First-principles data

Calculations on interstitial Ni in HfO2 (P42/nmc) (with the pure elements as reservoirs) with r2SCAN with HSE06 band edges (remark: a lower state may be missing; not checked against measurements) yield a midgap formation energy of 2.71 eV and a favored charge state for the Fermi level at the gap center of 2 e.

Calculations on an unsupported (112) nanosheet comprising 16 cationic layers of t-Hf₀.₅Zr₀.₅O₂ (P42/nmc) (indexing cell: 3.6 × 3.6 × 5.2 Å, cation order: alternating Hf/Zr planes, adsorbates: none) with one-shot HSE06 on r2SCAN+rVV10 orbitals and geometries (remark: not checked against measurements; it may have no barrier to the lower form; only metastable) yield a γ_surf (mean of both faces) of 1.52 J m⁻² and a ΔE vs. bulk monoclinic (P21/c) of 343.6 meV per cation.

Calculations on the gas-phase reaction CHCCHCCHCHO → CHCCHCCH + HCO with rev-vdW-DF2//PBE0-D3(BJ) (remark: not checked against measurements) yield a ΔH_rxn at 298 K of 291.2 kJ mol⁻¹.

With HSE06//r2SCAN+rVV10, we obtain for Si(100) slab with H surface coverage of 5.1 atoms per square nanometre, built from the bare p(2×2) surface with buckled dimers (periodic surface cell, 1.18 nm² in area) (remark: r2SCAN+rVV10 missed its lab check on level shifts) an E_HOMO of the slab (vs. vacuum level) of -5.34 eV and an absolute conduction band edge energy of the slab (vacuum scale) of -3.94 eV.